DFT results

Within HSE06, the H–Be complex (H_i–Be_In) in zinc-blende indium monophosphide (F-43m) (remark: shallow levels aren't counted) is found to have an only stable charge of 0 e. The neutral O vacancy (V_O) in hexagonal Ba4Nb2O9 (P63/m) (6h position, fractional coordinates 0.47, 0.04, 0.25, under oxygen-rich conditions) was studied in r2SCAN, where its formation energy equals 5.72 eV.